DFT results

At the HSE06 level, the (01-11) surface of Ba3Hf2TiO9 in P-3m1 (ending in Hf2TiO6 over Ba3O3, from the bulk band edges) shows an IP of 6.86 eV.
At the HSE06 level, the (112̄0) surface plane of Mg₂NbO₆Sc in R3 (outermost layer O, subsurface 2 O, from the bulk band edges) shows an IP of 8.10 eV.
At the HSE06 level, the (0001) surface plane of NaNdS₂ in R3̄m (outermost layer half a plane of Na, subsurface S, from the bulk band edges) (remark: 4f levels left out) shows an IP of 4.21 eV.
According to HSE06, the (010) surface plane of SSe₅Sr₆ in C2/m (outermost layer Sr₂Se₂, subsurface Sr₂SeS, from the bulk band edges) has an IP of 5.27 eV.
According to r2SCAN, a random alloy of Ba₅Nb₃.₅Ta₀.₅O₁₅ in P3̄m1 has a mixing energy of -0.2 meV/atom, a regular solution parameter Ω of -0.009 eV per shared site, a mass per unit volume of 6.45 g/cm3 and an excess volume over the linear Vegard interpolation between end members of 0.0 %.
According to r2SCAN, the (100) surface plane of Ruddlesden–Popper LaNaO₄Ti (outermost layer LaNaO4Ti, subsurface LaNaO4Ti) has a mean of the two principal surface stresses (tension positive) of 0.6 N/m.
At the r2SCAN with HSE06 band edges level, the point defect Ni_Zr in O₂Zr in Pca2₁ (remark: further charges may be stable) shows a (2+/+) CTL above the VBM of 1.07 eV, a (2+/+) CTL below the CBM of 4.43 eV, a (+/0) CTL above the VBM of 1.07 eV, a (+/0) CTL below the CBM of 4.43 eV, a (0/-) CTL above the VBM of 1.44 eV and a (0/-) CTL below the CBM of 4.05 eV.
According to r2SCAN, the (001) surface of Sr2NbO3N in Cmcm (ending in half a plane of ON over Sr2NbO2) has an occupied surface-state energy referenced to the valence band top of 0.13 eV and a mean of the two principal surface stresses (tension positive) of 0.3 N/m.
At the RPA+ on HSE06's orbitals level, diffusion of interstitial boron in N₄Si₃ (β-phase, q=+1) (remark: this method missed its lab check) shows a ΔEm ([0 0 1] direction) of 0.92 eV.
At the r2SCAN with HSE06 band edges level, the point defect Hᵢ in cubic Ca₂Ge (growth conditions most conducive to defect formation) (remark: further charges may be stable) shows a defect formation energy of the +1 charge state for EF at the valence band edge of 0.06 eV, a defect formation energy of the 0 charge state for EF at the valence band edge of 1.00 eV and a defect formation energy of the -1 charge state for EF at the valence band edge of 1.83 eV.
According to r2SCAN, NbNiP in Pnma has a formation energy from the elements of -0.91 eV atom⁻¹.
According to r2SCAN+rVV10, FeFrP in C2/m has a monolayer strain on release from the crystal of 0.0 %, a basal spacing of the crystal of 12.30 Å and a nearest atom-pair distance across the interlayer gap of 5.41 Å.
At the r2SCAN level, the (100) surface plane of half-Heusler NiSbSc (outermost layer half a plane of Ni, subsurface ScSb) shows an occupied surface-state energy referenced to the valence band top of 0.29 eV and a mean of the two principal surface stresses (tension positive) of 0.4 N/m.
According to r2SCAN with HSE06 band edges, Zr on Sc's site in BaCuScS3 in Cmcm (remark: further charges may be stable) has a N_unpaired (q = +1) of 0.00 and a N_unpaired (q = 0) of 1.
According to r2SCAN, the (001) surface plane of Ca₃Zn in Cmcm (outermost layer Ca, subsurface CaZn) has a work function of 2.69 eV.
According to r2SCAN+rVV10 with HSE06 band edges, the point defect Zn_Te in MgTe₃Zn₂ in Cc (4a site, fractional coordinates 0.37, 0.24, 0.63, growth limit where the defect forms most readily) has a defect formation energy of the +2 charge state for EF at the valence band edge of 0.96 eV, a defect formation energy of the +1 charge state for EF at the valence band edge of 1.80 eV, a defect formation energy of the 0 charge state for EF at the valence band edge of 2.75 eV, a defect formation energy of the -1 charge state for EF at the valence band edge of 4.38 eV, a defect formation energy of the -2 charge state for EF at the valence band edge of 6.43 eV and a defect formation energy of the -3 charge state for EF at the valence band edge of 9.44 eV.
According to r2SCAN with HSE06 band edges, GaN₃Sr₃ in P6₃/m has a p-type doping limit above the VBM of 1.01 eV and an n-type doping limit below the CBM of -1.36 eV.
According to HSE06, TcSO6F in P21/c has a theoretical single-layer band gap of 4.62 eV.
At the r2SCAN with HSE06 band edges level, the point defect F_O in M-O₄TaY in C2/c (8f (0.16, 0.29, 0.66), growth conditions giving the lowest defect formation energy) shows a formation energy ΔEf with the Fermi level at the center of the bandgap of -0.64 eV.
At the HSE06 level, Sn_Ga-Ga_As in AsGa (remark: Ga_As–Sn_Ga(0) can rearrange into a lower defect; Ga_As–Sn_Ga(-1) can rearrange into a lower defect) shows a (0/-) CTL above the VBM of 0.39 eV and a (0/-) CTL below the CBM of 0.96 eV.
At the HSE06 level, a vacant silicon site adjacent to a vanadium dopant on a silicon site in 4H-CSi (remark: V_Si–v_Si(-4) may not be converged; V_Si–v_Si can rearrange into a lower defect; shallow levels aren't counted) shows a lowest stable net charge of -4 e.
According to r2SCAN, the (201) surface of LaS2 in Pnma (ending in S over S and 2 S, from the bulk band edges) has an E_vac − E_CBM of 3.91 eV.
At the r2SCAN+rVV10 with HSE06 band edges level, the point defect Va_As in anorpiment (As₂S₃) (atomic position 2i: 0.06, 0.14, 0.33) shows a zero-phonon transition energy for electron capture by the q = 0 defect of 1.69 eV and a dFC (electron capture, initial charge state 0) of 1.25 eV.
At the r2SCAN level, a random alloy of Ti0.5Hf0.5Si in Pnma shows a mixing energy of 20.5 meV/atom, a regular solution parameter Ω of 0.164 eV per shared site, a mass per unit volume of 7.38 g/cm3 and an excess volume over the linear Vegard interpolation between end members of 0.6 %.